crystal; symmetry; system; functional; E_strain [meV/atom]; uniaxial stress (tension positive) [GPa]
BaSnF6; R-3m; under uniaxial strain of +2% in the [11-20] direction, other dimensions fixed; PBEsol+D3; 1.592; 1.556